Calculated properties

MnFe2CoNi2 (0 0 1) (space group No. 10), film 6.1 angstroms in thickness by LDA -> DOS within ~0.2 eV of E_F 0.982 states/eV per atom, maximum local spin moment 3.032 μ_B
LuGa3 (space group Pm-3m), (111) surface, 4.9 Å film by PBE -> DOS within ~0.2 eV of E_F 0.573 states/eV per atom
BC8 Ge by AM05 -> DOS within ~0.4 eV of E_F 0.209 states/eV per atom
NbFeCo3Cu3 (space group No. 115), point defect Zn(Co) (next to 4 Co, 4 Cu and 4 Nb), x_Zn = 16.7% by PBEsol -> DOS within ~0.4 eV of E_F 0.884 states/eV per atom, spin polarization around the Fermi energy -29.69 %, net spin magnetic moment per cell 7.881 μ_B, maximum local spin moment 2.717 μ_B
BaSrHfTiO6 (space group No. 47) by PBE -> average volume per atom 13.5 Å^3/atom
rocksalt HfN, point defect V(N) (q = 0), 32-site supercell by PBEsol -> DOS within ~0.4 eV of E_F 0.322 states/eV per atom
HfZrO4 (1 0 0) (space group No. 119), film 8.0 angstroms in thickness by PET-OMAD-S (machine-learned potential) -> specific surface energy 1.03 J/m²
Na2ClBr (space group R-3m), neutral Cl vacancy, 28-atom cell, from the pure elements by PBEsol (remark: doubtful: it includes the strain energy of another functional's geometry) -> formation enthalpy 4.37 eV